First-principles data

MnNi2Al [Cmmm], on the lattice of MnPt2Al; HSE06 hybrid DFT; computed energy gap 0.00 eV
Ca2LaLuCu2Se6 [#6]; revPBE0; computed energy gap 2.16 eV
ZrO2 [Pca21], +1.5% biaxial strain in the (010) plane; DFT-LDA; computed energy gap 3.68 eV [measured: unstrained ZrO2 (phase not stated): band gap = 5.8 eV]
ordered Ba3Mo0.5W0.5O6 [#148], biaxial ε∥ = +2%, (10-10) plane; GGA-PBEsol; computed energy gap 2.57 eV
Cu3AuS2 [#155], under uniaxial strain of +4.5% in the [0001] direction; N12-SX; computed energy gap 2.05 eV
layered LiCrO2 [#166], AFM, alternating (11-20) planes; PBE0; computed energy gap 5.45 eV
ZrNbV2Ge2 [#99]; v2-sregTM; computed energy gap 0.00 eV
NaIn4I5 [#166]; HSE06 hybrid DFT; computed energy gap 1.97 eV
WMo2Se6 [#187], biaxial ε∥ = +1.5%, (0001) plane; DD-r2SCANH; computed energy gap 1.38 eV
CoSnAl2 [#63]; WC; computed energy gap 0.00 eV
CS2 [#64], 3 GPa; DD-r2SCANH; computed energy gap 3.85 eV
TiZr2SSe5 [#156], in the unit cell of TiPt2SSe5; SCAN+rVV10; computed energy gap 0.00 eV
GaAlBAs3 [Cm]; MS0; computed energy gap 1.13 eV
C10H24Cu2N4O8 [#2], 4 GPa; HSE06+D3(BJ) (remark: not the ground state); computed energy gap 3.38 eV
Hf2VWC4 [C2/m], on the lattice of Hf2NbWC4; DFT-LDA; computed energy gap 0.00 eV
Ga2Se2Te [#109], biaxial ε∥ = +1%, (100) plane; DD-PBE0; computed energy gap 2.53 eV
LiSc2BiO6 [#146], biaxial ε∥ = -2.25%, (0001) plane; GGA-PBEsol; computed energy gap 2.26 eV
Rb2CsNbO4 [#40]; revPBE0; computed energy gap 5.58 eV
RbKMgSnTe4 [#89]; PBE0; computed energy gap 2.15 eV
Cu2HgSiS4 [#121]; HSE06 hybrid DFT; computed energy gap 1.67 eV
GaAl4As5 [I-4m2]; vdW-DF; computed energy gap 1.71 eV
ordered MgHf0.5Zr0.5N2 [#10]; HSE06 hybrid DFT; computed energy gap 2.12 eV
ordered PbS0.25Te0.75 [#123], under uniaxial strain of +2% in the [001] direction; HSE06 hybrid DFT; computed energy gap 0.57 eV
NbRhAu [I4mm]; vdW-DF-cx; computed energy gap 0.00 eV
CuO [#131], (110) in-plane biaxial strain of +2.25%, no out-of-plane cell relaxation; r2SCAN-L; computed energy gap 0.00 eV
pre-perovskite PbTiO3, 5 GPa; GW (G0W0@r2SCAN); computed energy gap 3.90 eV
Y3GaAl3P7 [#160], in the unit cell of In3GaAl3P7; GW (G0W0@PBEsol); computed energy gap 1.71 eV
CaF2 [Fm-3m], +1% uniaxial strain along [111], other dimensions held; DD-r2SCANH; computed energy gap 12.63 eV [measured: unstrained CaF2 (Fm-3m): band gap = 12.5 eV]
SrBiPO6 [#149]; WC; computed energy gap 1.49 eV
B3 MgSe; HSE06 hybrid DFT; computed energy gap 3.64 eV [measured: band gap = 4.0 eV (zincblende)]
Zr2Nb3CrN6 [P3m1], no spin; HSE06 hybrid DFT; computed energy gap 0.00 eV
ordered In0.875Al0.125Sb [#38], under uniaxial strain of -3% in the [010] direction; HSE06 hybrid DFT; computed energy gap 0.43 eV